compound & space group & theory & remark & formation energy per atom [eV atom⁻¹] \\
\hline
ordered In$_{0.2}$Ga$_{0.8}$P & Imm2 & DFT (r2SCAN) & - & -0.48 \\
Mg$_{2}$Si$_{2}$P$_{3}$Bi & C2 & DFT (r2SCAN) & - & -0.32 \\
Ba2Au & P-3m1 & hybrid DFT (HSE06) & - & -0.50 \\
SrAgI2Br & C2 & DFT (r2SCAN) & - & -1.50 \\
ordered Mg$_{0.5}$Zn$_{0.5}$S$_{0.25}$Se$_{0.75}$ & P3m1 & DFT (r2SCAN) & - & -1.16 \\
Ta$_{2}$Ti$_{3}$Ir intermetallic & R$\bar{3}$m & SCAN+rVV10 & - & -0.43 \\
ZrAuIn & P63mc & hybrid DFT (HSE06) & doubtful: it includes the strain energy of another functional's geometry & -0.52 \\
SnB$_{2}$Se$_{4}$ & I422 & DFT-PBEsol & - & -0.18 \\